Computed values

hydroxylated α-cristobalite SiO2(101) (4.9 OH/nm², single silanols), etch step (*O)HfF3 + H2O(g) → *OH + HfF3(OH)(g) (H2O breaking the last Hf-O back bond; once the site has reacted with 2 HF; Hf in place of the reacting Si atom; the site also has a dative bond to *OH), simulation box with 1.63 nm² in-plane area by rev-vdW-DF2//r²SCAN+rVV10 (remark: r2SCAN+rVV10 missed its lab check on barriers; a higher saddle may lie on the way; a lower path may exist; the products lie above the transition state; the reference surface relaxed to a lower form; the saddle covers only part of the step) → Ea (from the adsorbed state) 1.12 eV, transition-state energy minus the sum of the isolated reactant energies 0.33 eV, overall energy barrier (largest increase from any state to a subsequent one, including desorption) 1.95 eV
(100) germanium with a 2×1 dimer reconstruction and every dimer atom singly F-terminated, etch step F2(g) → F (on a further Ge and a further Ge) + F (on the site's neighbour Ge), with the surface's Ge-Ge parted (the first reaction of F2 near the Ge-Ge back bond of (*Ge)2(*GeF)GeF), simulation box with 1.28 nm² in-plane area by RPBE//r²SCAN+rVV10 (remark: r2SCAN+rVV10 missed its lab check on barriers; another bond may react more easily) → Ea (from the adsorbed state) 0.07 eV, transition-state energy minus the sum of the isolated reactant energies 0.25 eV, activation energy of the reverse reaction 4.30 eV, overall forward barrier (maximum energy rise between any two states in reaction order) 0.25 eV